| Crystal | Case | Functional | Nb-O Wiberg bond order (bond to the leaving group) | Intrinsic atomic orbital charge on the central Nb [e] | Intrinsic atomic orbital charge on the leaving O [e] | Nb-F Wiberg bond order (new bond) |
|---|---|---|---|---|---|---|
| intermediate in the aqueous cleavage of the Nb-O bond of NbO(OH)2-ONbO(OH)2 (a cluster model of Nb2O5) by HF with H3O⁺ | 3 further explicit waters, etchant at 1 mol/L, its parts already together, a path on which the metal first binds the new group; at this point: with the bond whole and a new group other than water on the metal | ωB97M-V/SMD//B3LYP-D4 | 0.51 | 1.90 | -0.81 | 0.67 |